DFT results

compound & symmetry & functional & bulk modulus [GPa] \\
\hline
HgHfTiAg & Cmm2 & GGA-PBEsol & 119 \\